| compound | symmetry | case | method | remark | result |
|---|---|---|---|---|---|
| BCTSe(010) slab | Ama2, No. 40 | - | HSE06, as a correction to r²SCAN | from the mean of two faces 1.7 eV apart | IP_HSE06 4.99 eV; E_vac − E_C (HSE06) 3.37 eV |
| Dy6WO12(0001) slab | R-3, No. 148 | - | HSE06, as a correction to r²SCAN+rVV10 | 4f levels left out | IP_HSE06 7.05 eV; electron affinity χ of the lowest-energy surface calculated with HSE06 2.62 eV |
| GeSi7 | P-43m | (311) surface | HSE06, as a correction to r²SCAN+rVV10 | - | IP_HSE06 5.14 eV; E_vac − E_C (HSE06) 4.18 eV |
| ZnPo | F-43m | (110) surface | HSE06, as a correction to r²SCAN+rVV10 | - | IP_HSE06 5.06 eV; E_vac − E_C (HSE06) 4.53 eV |
| TiGeO4(100) slab | Cmmm, No. 65 | - | HSE06, as a correction to r²SCAN+rVV10 | - | IP_HSE06 8.65 eV; electron affinity χ of the lowest-energy surface calculated with HSE06 5.73 eV |
| AgOF(001) slab | Immm, No. 71 | - | HSE06, as a correction to r²SCAN+rVV10 | - | IP_HSE06 6.12 eV; electron affinity χ of the lowest-energy surface calculated with HSE06 4.46 eV |
| K3Au3Sb2(0001) slab | R-3m, No. 166 | - | HSE06, as a correction to r²SCAN+rVV10 | - | IP_HSE06 3.32 eV; E_vac − E_C (HSE06) 1.92 eV |
| KGaTe2(110) slab | I-42d, No. 122 | - | HSE06, as a correction to r²SCAN+rVV10 | about 0.4 eV more on a face of like energy | IP_HSE06 4.85 eV; electron affinity χ of the lowest-energy surface calculated with HSE06 2.70 eV |
| MgIn2GeN4(110) slab | I-42m, No. 121 | - | HSE06, as a correction to r²SCAN+rVV10 | - | IP_HSE06 6.07 eV; E_vac − E_C (HSE06) 4.20 eV |
| monoclinic iron(III) arsenate(011) slab | - | - | HSE06, as a correction to r²SCAN+rVV10 | about 0.6 eV less on a face of like energy | IP_HSE06 9.70 eV; electron affinity χ of the lowest-energy surface calculated with HSE06 5.58 eV |
| Li3PS4 | Pmn21 | (110) surface | HSE06, as a correction to r²SCAN+rVV10 | - | IP_HSE06 6.47 eV; electron affinity χ of the lowest-energy surface calculated with HSE06 2.55 eV |
| Rb2TiBr4F2(101) slab | I4/mmm, No. 139 | atoms: as cut | HSE06, as a correction to r²SCAN+rVV10 | - | IP_HSE06 6.56 eV; E_vac − E_C (HSE06) 3.85 eV |
| ordered Hg0.5Cd0.25Zn0.25S(001) slab | I-42m, No. 121 | - | HSE06, as a correction to r²SCAN+rVV10 | - | IP_HSE06 6.07 eV; electron affinity χ of the lowest-energy surface calculated with HSE06 4.67 eV |
| Ag2BeSiTe4(102) slab | I-4, No. 82 | - | HSE06, as a correction to r²SCAN+rVV10 | - | IP_HSE06 5.51 eV; electron affinity χ of the lowest-energy surface calculated with HSE06 3.70 eV |
| Al2GeTe(110) slab | I-42d, No. 122 | - | HSE06, as a correction to r²SCAN+rVV10 | - | IP_HSE06 5.19 eV; electron affinity χ of the lowest-energy surface calculated with HSE06 3.63 eV |
| Cu2BeSnTe4 | Pc | (010) surface | HSE06, as a correction to r²SCAN+rVV10 | - | IP_HSE06 5.07 eV; electron affinity χ of the lowest-energy surface calculated with HSE06 4.35 eV |
| Li2TcF6(001) slab | P4_2/mnm, No. 136 | - | HSE06, as a correction to r²SCAN+rVV10 | edges about 1.5 eV deeper on a face of like energy | IP_HSE06 7.77 eV; electron affinity χ of the lowest-energy surface calculated with HSE06 3.41 eV |
| ordered As2Te0.75S2.25(001) slab | P-1, No. 2 | - | HSE06, as a correction to r²SCAN+rVV10 | - | IP_HSE06 5.36 eV; E_vac − E_C (HSE06) 4.33 eV |
| AlTa2O6 | P42/mnm | (110) surface, against: water | HSE06, as a correction to r²SCAN | - | IP_HSE06 4.66 eV; E_vac − E_C (HSE06) 3.18 eV |
| Ag2ZnSnS4 | I-42m | (102) surface, against: GaAs | HSE06, as a correction to r²SCAN+rVV10 | - | IP_HSE06 6.34 eV; E_vac − E_C (HSE06) 4.98 eV |
| InS | P63/mmc | (0001) surface | HSE06, as a correction to r²SCAN+rVV10 | - | IP_HSE06 6.16 eV; E_vac − E_C (HSE06) 4.47 eV |
| Ca5Al2Sb6 | Pbam | (010) surface | HSE06, as a correction to r²SCAN+rVV10 | - | IP_HSE06 3.12 eV; E_vac − E_C (HSE06) 2.53 eV |
| Mg2ZnSeS2(110) slab | Cmc2_1, No. 36 | - | HSE06, as a correction to r²SCAN+rVV10 | - | IP_HSE06 6.96 eV; electron affinity χ of the lowest-energy surface calculated with HSE06 2.96 eV |
| Pb2TeO5(100) slab | C2/c, No. 15 | - | HSE06, as a correction to r²SCAN+rVV10 | - | IP_HSE06 6.02 eV; electron affinity χ of the lowest-energy surface calculated with HSE06 2.58 eV |